When Na₂Pd₂Sb (C2/c) is calculated with r2SCAN meta-GGA, the ρ_calc is 5.73 g/cm^3, the ΔE vs. competing phases is 88 meV atom⁻¹, the cohesive energy per atom is 2.99 eV/atom and the density of states at the Fermi level is 0.19 per eV per atom.
We ran r2SCAN+rVV10 on Ta₈Co (I4/mmm) and found that its ρ_calc is 16.26 g/cm^3, its ΔE vs. competing phases is 52 meV atom⁻¹, its cohesive energy per atom is 7.90 eV/atom and its density of states at the Fermi level is 0.86 per eV per atom.